{"formula": "FePt2Ni", "sg": "I-4m2", "case": "(100) surface, 3.7 Å film", "xc": "DFT-HSE06", "density of states within about 0.2 eV of the Fermi level [states/eV per atom]": 0.370, "largest spin moment on one atom [μB]": 3.543}
{"formula": "ordered Si₀.₅Sn₀.₃₇₅Ge₀.₁₂₅", "sg": "P4̄3m, no. 215", "xc": "LAK", "density of states within about 0.4 eV of the Fermi level [states/eV per atom]": 0.007}
{"formula": "Ca₃CuPt₃", "sg": "Cmcm, no. 63", "case": "Cᵢ (q = 0) center, 42-atom supercell, referenced to the pure elements", "xc": "DFT-PBEsol", "formation energy [eV]": 1.96}
{"formula": "AlInSc", "sg": "P6̄m2, no. 187", "case": "(112̄0) surface plane, film 11.6 angstroms in thickness", "xc": "r2SCAN+D3(BJ)", "work function [eV]": 4.28}